DFT results

1. Si₀.₅Ge₀.₅(100)-(2×1):H surface (one H per dimer atom), reaction Si-H* + MoO2Cl2 → Si-MoO2Cl* + HCl (ligand exchange on a hydrogen-ended surface), slab model with a 1.22 nm² lateral cell: r2SCAN+rVV10 (remark: one random arrangement of the alloy) length of the new Mo-Si bond in the product 2.54 Å
2. gas-phase dissociative ionization e⁻ + ZnH(OtBu) → Zn(OtBu)⁺ + H + 2 e⁻: B2GP-PLYP-D3(BJ)//ωB97X-D3(BJ) (remark: not checked against measurements) thermochemical threshold energy at 0 K 11.34 eV
3. monoclinic HfO2 (P21/c), vanadium (V, which isn't a vacancy) on Hf's site, net spin 1 μB at charge 0 and 2 μB at charge -1: DFT (r2SCAN) (remark: from an extrapolated curve; such barriers missed their lab check, and real ones can be far lower) classical capture barrier from the configuration-coordinate curves (electron capture at charge 0) 0.50 eV
4. InGaZnO₄ (#10), substitutional Hf on the In site neighboring a Ga vacancy, Ga and Zn ordered in rows, charge -1, spin 1/2, on the In site with 6 O at a mean 2.19 Å, about C1 symmetry, nucleus: O with 2 Ga at 1.90 to 1.91 Å and 1 Zn at 1.99 Å, 2.61 Å from the atom with the most spin: r2SCAN on HSE06 geometries quadrupole coupling eQVzz/h of ¹⁷O 4.78 MHz, net spin on the atom (in its Voronoi cell) 0.036 electrons
5. gas-phase dissociation InMe2(GeH3) → InMe2 + GeH3: PBE0-D3(BJ)//ωB97X-D3(BJ) (remark: not checked against measurements) bond dissociation energy at 0 K 2.58 eV
6. GaAs (F-43m) with C replacing 3.12% of the As atoms (6.9×10²⁰ cm⁻³), periodically doped with neutral impurities, r2SCAN cell parameters from before doping, excluding SOC: DFT (r2SCAN) (remark: not checked against measurements) Fermi level below the valence band edge 0.211 eV, Fermi level below the conduction band edge 0.975 eV
7. β-Si₃N₄(0001) with 6.0 surface NH₂ and 6.0 surface NH species per square nanometre, reaction N-H* + N-SiH(NMe2)2* → (N)2SiH(NMe2)* + HNMe2 (later ligand exchange; following N-H* + SiH(NMe2)3 → N-SiH(NMe2)2* + HNMe2; the grafted Si is bonded to one NH of the surface), slab model with a 1.50 nm² lateral cell: ωB97M-V//r2SCAN+rVV10 (remark: not checked against measurements; may be largely strain) reaction energy (to the separated products) 1.39 eV, reaction energy (to the adsorbed products, before desorption) 1.10 eV, desorption energy of the gaseous product 0.29 eV
8. ZrO₂(1̄11) (monoclinic, hydroxylated, bridging OH at 4.5 nm⁻²), C atom (bonded to O and 2 C, and to O of the surface) of intact adsorbed acetylacetone (enol), θ = 0.75 nm⁻²: PBEsol ΔSCF on r2SCAN+rVV10 geometries (remark: its lab check passed, but had no case like this; at best metastable, as a reacted form is lower; a bond of the surface opens) core-level C 1s binding energy (from the vacuum level of the adsorbate-free surface, calibrated to one measured line) 292.87 eV
9. rutile MgF₂, substitutional As on the F site: DD-RSH-CAM (remark: this charge state isn't settled) distance from the As atom to its nearest neighbour, F (charge +1) 1.88 Å, displacement of the As atom from the lattice site (charge +1) 0.89 Å, distance from the As atom to its nearest neighbour, Mg (charge 0) 2.35 Å, displacement of the As atom from the lattice site (charge 0) 0.18 Å, distance from the As atom to its nearest neighbour, Mg (charge -1) 2.39 Å, displacement of the As atom from the lattice site (charge -1) 0.89 Å
10. OH-terminated amorphous SiO₂ (4.1 OH nm⁻²), reaction Ru(PhEt)(Et-chd) → Ru(PhEt)* + Et-chd (Ru(PhEt)(Et-chd) = (1-ethyl-1,4-cyclohexadiene)(ethylbenzene)ruthenium) at a full inhibitor layer of butylphosphonic acid (bound by BuPO3H2 + OH* → PC4H10O3* + H2O; 3.4 per nm²), less one molecule per cell,, 1.45 nm² of surface per supercell: HSE06-D3(BJ)//r2SCAN+rVV10 (remark: not checked against measurements; one patch of a glass that a learned potential made; the separated products may be too high; the slab has a lower form) reaction energy (from the separated reactants to the separated products) 2.23 eV
11. gaseous W(O)Me2, name: dimethyloxotungsten: B2GP-PLYP-D3(BJ)//ωB97X-D3(BJ) (remark: not checked against measurements; a ground state's spin is unsure) vertical ionization energy 8.25 eV, adiabatic ionization energy 7.18 eV, vertical electron affinity 1.08 eV, adiabatic electron affinity 1.15 eV
12. H interstitial at Si₃N₄/polar Al₀.₂₅Ga₀.₇₅N interfaces, 3.6 Å into the Al0.25Ga0.75N from interface 1, the metal face, (0001), of Al0.25Ga0.75N against Si3N4, bonded to 1 N at charge +1, bonded to 1 Al + 2 Ga at charge -1: hybrid DFT (HSE06) (remark: one site in one model; a metastable level; the H stays a proton, with its electrons on the stack's own atoms; this method missed its lab check) transition level above valence band of Al0.25Ga0.75N (+1/0) 3.43 eV, transition level below conduction band of Al0.25Ga0.75N (+1/0) 0.29 eV, transition level above valence band of amorphous Si3N4 (+1/0) 2.64 eV, transition level below conduction band of amorphous Si3N4 (+1/0) 1.81 eV
13. Si (Fd-3m), Si vacancy at the perfect screw dislocation, Burgers vector 1/2⟨110⟩, line along ⟨110⟩, core structure: glide set, reconstructed with a double period, one defect per 15.4 Å of line: DFT (r2SCAN) (remark: not checked against measurements) transition level above the bulk valence band (+1/0, in the bulk) 0.03 eV, transition level above the bulk valence band (0/-1, in the bulk) 0.56 eV, transition level above the bulk valence band (-1/-2, in the bulk) 0.70 eV
14. clean Ru(0001) surface, C atom (in CH3In; bonded to 3 H and In) of reacted InMe3 (split into CH3In (on Ru) and 2 × CH3 (on Ru)), θ = 0.99 nm⁻²: RPBE ΔSCF on r2SCAN+rVV10 geometries (remark: its lab check passed, but had no case like this; other products may be lower; the hole is probably overscreened in this small cell; a charge-transfer final state, so the main line may lie higher) core-level C 1s binding energy (from the Fermi level, calibrated to one measured line) 283.81 eV
15. the reaction HCOOH* → HCOO* + H* on Mo(110) precovered with 2.3 (Cp) per nm², 1.75 nm² cell: rev-vdW-DF2 (remark: this method missed its lab check on clean surfaces' barriers) activation barrier from the adsorbed reactant 0.45 eV, reverse activation barrier from the separately adsorbed products 1.75 eV
16. CoSi₂(111) without adsorbates, its outer trilayer consisting of one Co plane between two Si planes, C atom (in CH3; bonded to 3 H, and to Si of the surface) of reacted AlMe2Cl (split into CH3AlCl (on Co and Si) and CH3 (on Si)), θ = 0.91 nm⁻²: r2SCAN ΔSCF on r2SCAN+rVV10 geometries (remark: not checked against measurements; other products may be lower) core-level C 1s binding-energy shift (relative to C bonded to 3 H and Al in gaseous AlMe2Cl, after adding the adsorbate-free surface's work function) -1.40 eV, initial-state part of the C 1s shift (relative to C bonded to 3 H and Al in gaseous AlMe2Cl, after adding the adsorbate-free surface's work function) 1.14 eV, final-state (screening) part of the C 1s shift (relative to C bonded to 3 H and Al in gaseous AlMe2Cl, after adding the adsorbate-free surface's work function) -2.54 eV
17. clean Co(0001) surface, surface Co atom (bonded to H and 9 Co, and to C of the adsorbate; 0.1 Å above the adsorbate-free surface's top heavy atom) beside reacted RuCp2 (split into C10H9Ru (on Co) and H (on Co)), θ = 1.19 nm⁻²: r2SCAN on r2SCAN+rVV10 geometries (remark: other products may be lower) Bader charge of Co (ground state) 0.21 e, Bader charge of Co (with the core hole, counting its charge) 0.06 e, local spin moment of Co (ground state) 1.82 μB, local spin moment of Co (with the core hole) 0.42 μB
18. amorphous W₆₄B₂₀N₁₆ with one added Mo atom, initially placed in the largest voids and relaxed, averaged over sites: RPBE on r2SCAN geometries (remark: the same calculation in r2SCAN missed its lab check; a learned potential made the glass; single hops understate the barrier to diffusion) barrier of the easiest single hop 2.29 eV, solution energy at the easiest hop's saddle (against bulk Mo) 2.85 eV
19. Rh (#225), Cl at an interstitial site: RPBE (remark: not checked against measurements) formation energy relative to that of Cl's most stable site 2.26 eV
20. the gas-phase dissociative electron attachment e⁻ + Cu(NH3) → Cu⁻ + NH3: B2GP-PLYP-D3(BJ)//ωB97X-D3(BJ) (remark: not checked against measurements) thermochemical threshold energy at 0 K -0.55 eV
21. gaseous ZrF2(NMe2)2, name: bis(dimethylamido)difluorozirconium: r2SCAN-D4//ωB97X-D3(BJ) (remark: not checked against measurements) vertical ionization energy 7.98 eV, adiabatic ionization energy 7.30 eV
22. hydrogenated amorphous silicon carbide (a-SiC:H, 42 at.% H, Si₄₀C₄₄H₆₀ cell), reaction Si-H + NH3 → Si-NH2 + H2 of one molecule with one Si-H bond, one site selected for low TS energy, d(Si–H) = 1.5 Å, attacked Si with 1 H and 3 C neighbors, leaving H with 1 Si: rev-vdW-DF2 on r2SCAN+rVV10 geometries (remark: barely checked against measurements; the glass is a bond-switching model; other bonds change too; probably about 0.2 eV too low, to judge by coupled cluster on molecules) transition-state energy (relative to the free gas and the empty glass) 1.54 eV, activation barrier (from the molecule's lowest state beside the bond) 1.74 eV
23. gas-phase dissociative electron attachment e⁻ + Al(iBu) → Al + iBu⁻: CCSD(T)//ωB97X-D3(BJ) (remark: not checked against measurements) thermochemical threshold energy at 0 K 2.71 eV
24. Al(N(CH3)2)2F adsorbed on Al-terminated γ-TiAl(110): rev-vdW-DF2 Al-F bond length within the adsorbate 1.85 Å